compound  space group  case  method  remark  isotropic hyperfine parameter a for ⁴⁷Ti [MHz]  dipolar hyperfine constant T for ⁴⁷Ti (A∥ = a_iso + 2T) [MHz]
anatase TiO2  I41/amd  Cr on Ti's site, charge +1, spin 1/2, about Cs symmetry, nucleus: Ti with 6 O at 1.87 to 2.02 Å, 3.0 Å from the atom with the most spin, mean of 2 alike  HSE  hardly checked against measurements for such a metal  -6.69  -0.59